bare W(110) surface versus an amorphous Si3N4 surface with 4.3 NH2 per nm² and 4.3 NH per nm², initial uptake of methoxo(methyl)bis(methylcyclopentadienyl)hafnium after the inhibitor acetylacetone (enol) (100 Pa; a full layer wherever it stays), precursor pressure at the surface 10 Pa / transition-state theory on rev-vdW-DF2//r2SCAN+rVV10 (no better than guessing on published processes) (remark: this method missed its lab check on sticking probabilities; first steps on ideal surfaces, not a film's selectivity; one patch of a glass that a learned potential made; the slab has a lower form; this approach missed its lab check on selectivity; uptake on W(110) may be too high) / decadic logarithm of the uptake rate ratio r(W(110))/r(Si3N4) at 150 °C -9.8 / decadic logarithm of the uptake rate ratio r(W(110))/r(Si3N4) at 250 °C -7.8 / decadic logarithm of the uptake rate ratio r(W(110))/r(Si3N4) at 350 °C -6.4